First-principles data

OH-terminated amorphous SiO2 (4.1 OH nm⁻²), reaction C4H12NOSi* + H* → C4H13NOSi at a full inhibitor layer of bis(dimethylamino)dimethylsilane (bound by SiMe2(NMe2)2 + H* → SiC4H12N* + C2H7N; 2.1 per nm²), supercell area of 1.45 nm² by transition-state theory on rev-vdW-DF2//r²SCAN+rVV10 (remark: r2SCAN+rVV10 missed its lab check on layers' densities and losses; a lower path may exist; one patch of a glass that a learned potential made; the adsorbed product is no minimum; the loss may only thin the layer; the products lie above the transition state; the slab has a lower form) -> log10 of net reaction events per site per second at 150 °C, disregarding competing reactions -6.0, log10 of net reaction events per site per second at 250 °C, disregarding competing reactions -2.0, log10 of net reaction events per site per second at 350 °C, disregarding competing reactions 0.6, log10 of net reaction events per site per second at 450 °C, disregarding competing reactions 2.5
amorphous Si3N4 with surface densities of 4.3 NH2 and 4.3 NH per nm², reaction N-H* + HfCp(NMe2)3 → N-Hf(C5H5)(NMe2)2* + HNMe2 (HfCp(NMe2)3 = (cyclopentadienyl)tris(dimethylamido)hafnium) at a full inhibitor layer of trichloro(propyl)silane (bound by Si(nPr)Cl3 + H* → SiC3H7Cl2* + HCl; 2.6 per nm²), lateral cell area 1.16 nm², under 10 Pa of gas by transition-state theory on optB88-vdW//r²SCAN+rVV10 (remark: not checked against measurements; from a constrained structure, not a true saddle; its edge-sharing tetrahedra may be unusually reactive; one patch of a glass that a learned potential made; the final products' energy is unknown; the slab has a lower form; with estimated vibrations) -> log10 of net reaction events per site per second at 150 °C, disregarding competing reactions -34.0, log10 of net reaction events per site per second at 250 °C, disregarding competing reactions -28.3, log10 of net reaction events per site per second at 350 °C, disregarding competing reactions -24.4